DFT results

Formula; Space group; Method; Result
BeZnSi2Bi4; I-4, #82; SCAN0; volume 28 Å^3/atom
ordered Ba0.5Sr0.5ZnO2; Pmn21, #31; DFT-PBEsol; K0 103 GPa